Task: estimate the r²SCAN+rVV10 result for SnCaSr2O in P4/mmm.
Answer: fraction of incident sunlight absorbed by an opaque specimen 65 %, visible transmittance T_vis at a film thickness of 10 nm 42 %, energy width ΔE of the hyperbolic window 0.00 eV and interband ε2 averaged over 800–2500 nm 7.3

Q: What does r²SCAN give for WTiAs4 in Cm?
A: The fraction of incident sunlight absorbed by an opaque specimen is 50 %, the visible transmittance T_vis at a film thickness of 10 nm is 19 %, the energy width ΔE of the hyperbolic window is 0.00 eV and the interband ε2 averaged over 800–2500 nm is 17.

Task: estimate the r²SCAN result for Hf2AsP in R3m.
Answer: fraction of incident sunlight absorbed by an opaque specimen 47 %, visible transmittance T_vis at a film thickness of 10 nm 22 %, energy width ΔE of the hyperbolic window 0.00 eV and interband ε2 averaged over 800–2500 nm 36

Q: What does r²SCAN give for Sn3Mg4Ba in P4/mmm?
A: The fraction of incident sunlight absorbed by an opaque specimen is 51 %, the visible transmittance T_vis at a film thickness of 10 nm is 15 %, the energy width ΔE of the hyperbolic window is 0.00 eV and the interband ε2 averaged over 800–2500 nm is 6.3.

Q: What does r²SCAN+rVV10 give for AuGeTe in P1?
A: The fraction of incident sunlight absorbed by an opaque specimen is 52 %, the visible transmittance T_vis at a film thickness of 10 nm is 22 %, the energy width ΔE of the hyperbolic window is 0.00 eV and the interband ε2 averaged over 800–2500 nm is 14.

Task: estimate the r²SCAN+U+rVV10 result for CuAgCs2Br4Cl2 in I4/mmm.
Answer: fraction of incident sunlight absorbed by an opaque specimen 68 %, visible transmittance T_vis at a film thickness of 10 nm 76 %, energy width ΔE of the hyperbolic window 0.60 eV and interband ε2 averaged over 800–2500 nm 12

Task: estimate the r²SCAN result for MoGa3 in C2/m.
Answer: fraction of incident sunlight absorbed by an opaque specimen 48 %, visible transmittance T_vis at a film thickness of 10 nm 17 %, energy width ΔE of the hyperbolic window 0.00 eV and interband ε2 averaged over 800–2500 nm 13

Q: What does r²SCAN give for BeSrAs2 in Fmm2?
A: The fraction of incident sunlight absorbed by an opaque specimen is 60 %, the visible transmittance T_vis at a film thickness of 10 nm is 43 %, the energy width ΔE of the hyperbolic window is 0.55 eV and the interband ε2 averaged over 800–2500 nm is 17.